DFT results

According to r2SCAN on r2SCAN+rVV10 geometries, a C atom (in C6H18BiClSbSi2; bonded to 3 H and Si; one of 6 alike) of the adsorbed product of the step O-BiCl2* + Sb(SiMe3)3 → O-BiCl(Sb(SiMe3)2)* + SiMe3Cl (earlier: BiCl3 binds at O-H and loses Cl as HCl) on (101) surface of α-cristobalite SiO2 with a single-silanol density of 4.9 nm⁻² (surface concentration Γ = 0.61 nm⁻²) (remark: the product may have lower forms; less sure, as electrons probably drifted into a level that the hole pulls down) has a Bader charge of C with the core hole (hole charge included) of -1.38 e and an increase in the adsorbate's Bader electron population with the core hole (an overestimate of the charge transfer) of 0.08.
According to r2SCAN on r2SCAN+rVV10 geometries, a C atom (bonded to H and 2 C, and to N of the surface) of intact adsorbed RuCp2 on clean β-Si3N4(0001) slab (surface concentration Γ = 0.67 nm⁻²) (remark: the surface is metastable, as it has a lower form; partly dissociated, with a bond stretched by over 18%) has a Bader charge of C with the core hole (hole charge included) of -0.65 e.